First-principles data

[TASK] O vacancy near the interface of amorphous HfO2 on monolayer MoS2, layer: amorphous HfO2, distance from interface 1: 5.2 Å, bonded atoms: 4 Hf (remark: one site in one model; shallow levels aren't counted; a nearby site is lower; a lower state of another sort isn't counted; a lower structure may be missing): stable charge state across the band gap of monolayer MoS2 = 2 e